First-principles data

Ca2SnO4 (010) (space group #55), film 14.5 angstroms in thickness
functional: DFT-PBEsol
E_surf: 1.33 J/m^2

Au3Ag2 (001) (space group #71), film 14.3 angstroms in thickness
functional: DFT-PBEsol
average distance from each atom to its closest neighbor: 2.821 Å
film thickness (nucleus to nucleus): 12.78 Å
shortest interatomic distance: 2.796 Å

PtSSe (space group #156), Sn_{Pt} center, substitution level 1/9
functional: DFT-PBEsol
density of states within about 0.4 eV of the Fermi energy: 0.148 states/eV per atom

RbO3Cl (space group #160), neutral V_{Cl} center, 35-site supercell, all Δμ = 0 relative to the elemental phases
functional: SevenNet-0 (machine-learned potential)
defect formation energy: 1.47 eV

LaYO3 (10-10) (space group #155), film 5.2 angstroms in thickness
functional: HSE06@PBE
ionization potential: 5.21 eV

ordered GaP0.4As0.6 (space group #8)
functional: DFT-PBEsol
remark: without LO-TO splitting
top zone-centre optical mode: 362 cm-1

Rb2PtC2 (11-20) (space group #164), film 8.2 angstroms in thickness
functional: HSE06@PBE
theoretical minimum direct band gap: 1.328 eV

ordered Sn0.25Ge0.75S0.25Se0.75 (space group #6), Ga_{Ge} center (next to 1 S and 2 Se), substitution level 1/12
functional: SevenNet-l3i5 (machine-learned potential)
remark: doubtful: it includes the strain energy of another functional's geometry
ΔE_sub: -0.14 eV

Li5TiP3 (space group P-1), neutral Li interstitial, 36-atom cell
functional: DFT-PBEsol
remark: doubtful: the moment doesn't fit the electron count, so bands are partly filled on this k-mesh
total spin moment per cell: 0.665 μ_B
maximum local spin moment: 0.157 μ_B

1T-FeI2, neutral H_{i} center, iron-rich, 27 atoms/cell
functional: DFT-r2SCAN
remark: doubtful: it includes the strain energy of another functional's geometry
defect formation energy: 1.30 eV

TaW2MoS8 (space group #156), neutral S_{W} center (site 2 of 2), 36-site supercell, all Δμ = 0 relative to the elemental phases
functional: r²SCAN+rVV10
remark: doubtful: it includes the strain energy of another functional's geometry
defect formation energy: 5.90 eV

C54 TiSi2 (001), film 8.6 angstroms in thickness
functional: DFT-PBE
E_surf: 1.92 J/m^2

CaCu5-type LaNi5 (space group P6/mmm), neutral La vacancy, 36-atom cell
functional: DFT-PBEsol
remark: doubtful
total spin moment per cell: 9.975 μ_B

InAl5 (space group #12)
functional: revTPSS
density of states within about 0.4 eV of the Fermi energy: 0.429 states/eV per atom

KSbSe2 (001) (space group #13), film 12.5 angstroms in thickness
functional: HSE06@PBE
theoretical minimum direct band gap: 1.681 eV

VMoC2 (space group R-3m), (10-10) surface, 4.3 Å film
functional: DFT-PBEsol
vacuum work function: 4.50 eV

WTi5C6 (100) (space group #12), film 19.2 angstroms in thickness
functional: DFT-r2SCAN
vacuum work function: 4.03 eV

ordered Cd0.25Zn0.75S0.5Se0.5 (space group #156)
functional: DFT-HSE06
theoretical largest spacing between adjacent energy levels near the Fermi level: 1.744 eV
theoretical E_gap (HOMO-LUMO): 1.744 eV

Rh2Co2NiPtAl6 (space group #44)
functional: DFT-PBEsol
V/N: 12.6 A^3/atom

orthorhombic PtSi (010) (space group #62), film 7.2 angstroms in thickness
functional: DFT-PBEsol
E_surf: 1.72 J/m^2

CdSb (010) (space group #61), film 12.4 angstroms in thickness
functional: LAK
theoretical minimum direct band gap: 0.948 eV

Sb, film with its surfaces parallel to the (10-11) planes, t ≈ 11 Å, outermost Sb atoms replaced with Ge
functional: RPBE
vacuum work function: 4.21 eV

CuSe (space group #216)
functional: PBE+D3
density of states within about 0.2 eV of the Fermi energy: 0.779 states/eV per atom
mean Fermi velocity ⟨v_F⟩: 5.427 10⁵ m/s

CuSb2AlTe5 (space group P3m1), neutral Sb vacancy (site 1 of 2), 36-atom cell, from the pure elements
functional: DFT (LDA)
remark: doubtful: it includes the strain energy of another functional's geometry
defect formation energy: 0.67 eV

TiSnS2Se2 (space group #156), neutral Sn_{Se} center (next to 3 Sn), supercell of 24 atoms
functional: rev-vdW-DF2
theoretical E_gap (HOMO-LUMO): 0.000 eV

B2 RuAl, vanadium substituting for Al, substitution level 1/16
functional: DFT-PBE
density of states within about 0.4 eV of the Fermi energy: 0.692 states/eV per atom

Cr3Si (space group Pm-3n), Zn substituting for Si, 12.5% Zn
functional: WC
density of states within about 0.4 eV of the Fermi energy: 0.672 states/eV per atom

Zn3SiGe2N6 (space group #12)
functional: DFT (LDA)
remark: doubtful
effective mass of electrons: 0.41 m0

Mg3ICl5 (space group P31m)
functional: HSE06@PBE
theoretical minimum direct band gap: 5.955 eV

Y2TaNbO8 (space group C2), La substituting for Y (site 2 of 2), 1 in 4
functional: PET-OMat-S (machine-learned potential)
ΔE_sub: 0.29 eV

Ta2Ga3 (100) (space group #83), film 9.5 angstroms in thickness
functional: PET-OMat-S (machine-learned potential)
E_surf: 1.43 J/m^2

ordered W0.5Mo0.5Se0.5TeS0.5 (space group #156)
functional: GW (G0W0@PBE)
remark: doubtful
theoretical band-gap energy: 0.96 eV